First-principles data

r²SCAN+rVV10 gives a randomly substituted solid solution of Cd0.758Pb0.242Te (Cm, no. 8) (remark: The cell didn't keep the structure that is given, since its atoms moved up to 1.9 Å from their sites and it was strained by 10%, so its values are those of a distorted form) a mixing energy of -3.6 meV/atom, an interaction parameter of -0.040 eV per shared site, a density of 6.32 g/cm³ and a volume above Vegard's law of -6.4 %.